Compound, System, Functional, Remark, Result
freestanding anatase (I41/amd) TiO₂ (101) slab with 6 cation layers, "Ba-doped on Ti sites in a 2×1 cell, 1 Ba and 1 O vacancy per 39 Å² cell, bare, dopants in the outermost cation layer", one-shot HSE06 on r²SCAN+rVV10 orbitals and geometries, not checked against measurements; the k-mesh can miss a band edge, ionisation energy at the face closer to the dopants 5.86 eV; far-side ionization potential (IP) 8.37 eV
isolated slab with 5 metal-atom layers built from bulk antipolar Pbca Hf₀.₅Zr₀.₅O₂ in the (211) orientation, "-3% equibiaxial strain, adsorbate-free, plane-by-plane Hf/Zr alternation, hkl relative to a 10.0 × 5.2 × 5.1 Å cell", one-shot HSE06 on r²SCAN+rVV10 orbitals and geometries, this method missed its lab check; the k-mesh can miss a band edge, ionisation energy from the bulk band edge (face with the higher vacuum level) 8.48 eV; bulk-referenced ionization potential on the side with the lower vacuum level 7.81 eV